Formula & Case & Functional & Substitution energy E$_{sub}$ [eV] \\
\hline
macedonite (lead titanate) & Cr substituting for Ti ($\mathrm{Cr_{Ti}}$), site fraction 1/8 & PBEsol & 4.2 \\